Simulation summary

At the WC level, RuHfGe (Pnma, no. 62) shows a density of states within about 0.4 eV of the Fermi energy of 0.446 states/eV per atom. At the WC level, IrFeRh6 (P-6m2, no. 187) ((1+1) SL) shows a density of states within about 0.4 eV of the Fermi energy of 1.221 states/eV per atom, a spin polarisation near the Fermi level of 12.50 % and a maximum local spin moment of 3.102 μB. At the vdW-DF3-opt2 level, Sn2AuAgPd4 (P4/mmm, no. 123) ((1+1) SL) shows a density of states within about 0.4 eV of the Fermi energy of 0.399 states/eV per atom. At the GGA-PBEsol level, tin antimonide (Pmma, no. 51) ((3+3) SL) (remark: doubtful) shows a density of states within about 0.4 eV of the Fermi energy of 0.463 states/eV per atom. At the WC level, La2CoNi (P-6m2) (2 + 2 superlattice) shows a density of states within about 0.4 eV of the Fermi energy of 0.906 states/eV per atom. At the r²SCAN level, Al2ZnAg2Cu2Mn (P4mm, no. 99) ((1+1) SL) shows a density of states within about 0.4 eV of the Fermi energy of 0.297 states/eV per atom, a spin polarisation near the Fermi level of -19.21 % and a maximum local spin moment of 3.762 μB. At the r²SCAN level, GaInTiHf (P4mm, no. 99) shows a density of states within about 0.4 eV of the Fermi energy of 0.655 states/eV per atom. At the r²SCAN level, Co3Ti (I4/mmm, no. 139) (remark: doubtful) shows a density of states within about 0.4 eV of the Fermi energy of 0.765 states/eV per atom, a spin polarisation near the Fermi level of -68.01 % and a maximum local spin moment of 1.522 μB. At the HSE level, SnGeSi2C2 (I-4m2, no. 119) ((1+1) SL) shows a density of states within about 0.4 eV of the Fermi energy of 0.193 states/eV per atom. According to HSE, In3AuPt (P2/m, no. 10) ((1+1) SL) has a density of states within about 0.4 eV of the Fermi energy of 0.239 states/eV per atom. According to r2SCAN+rVV10, ZnAuPtPd (P4/mmm, no. 123) ((1+1) SL) has a density of states within about 0.4 eV of the Fermi energy of 0.615 states/eV per atom. According to vdW-DF3-opt2, Cu2AgBr4 (P-42m, no. 111) has a density of states within about 0.4 eV of the Fermi energy of 0.917 states/eV per atom. According to BEEF-vdW, Zn2InGaP2O2 (Pm) (1 + 1 superlattice) has a density of states within about 0.4 eV of the Fermi energy of 0.100 states/eV per atom. At the r2SCAN+SOC level, Ga2Cu2ZrHf (P-6m2, no. 187) ((2+2) SL) shows a density of states within about 0.4 eV of the Fermi energy of 0.622 states/eV per atom. According to DFT-LDA, YNi2SiGe (P4/nmm) (1 + 1 superlattice) has a density of states within about 0.4 eV of the Fermi energy of 0.534 states/eV per atom. At the HSE12 level, Rh2IrCoMo2Ta2 (Pmmm, no. 47) ((2+2) SL) shows a density of states within about 0.4 eV of the Fermi energy of 0.529 states/eV per atom.